GGA-PBEsol gives the (010) facet of beta-silver telluride (film 8.8 angstroms in thickness) a surface energy per unit area of 0.33 J m-2.

GGA-PBE gives the (001) facet of SrPtIn2 in Cmcm (film 4.0 angstroms in thickness) a surface energy per unit area of 0.81 J m-2.

SevenNet-0 (machine-learned potential) predicts that the (010) facet of Mg5ZnO6 in Cmmm (film 12.7 angstroms in thickness) has a surface energy per unit area of 0.84 J m-2.

GGA-PBEsol predicts that the (10-10) facet of 1T-lithium titanium disulfide (film 8.8 angstroms in thickness) has a surface energy per unit area of 0.69 J m-2.

GGA-PBEsol gives the (11-20) facet of In2NAs in P3m1 (film 3.9 angstroms in thickness) a surface energy per unit area of 0.32 J m-2.

In the lab, Mo (Im-3m) shows a mean surface energy of 1.96 J/m² (solid-vapor, at the melting point). MACE-MPA-0 (machine-learned potential) gives the (001) surface of Mo in Im-3m (6.3 Å film) a surface energy per unit area of 3.19 J m-2.

PET-OMAD-S (machine-learned potential) gives the (11-20) facet of TiHfCN in R3m (film 7.8 angstroms in thickness) a surface energy per unit area of 3.31 J m-2.

EAM (force field) predicts that the (110) facet of L10 PdAu in P4/mmm (film 8.0 angstroms in thickness) has a surface energy per unit area of 1.32 J m-2.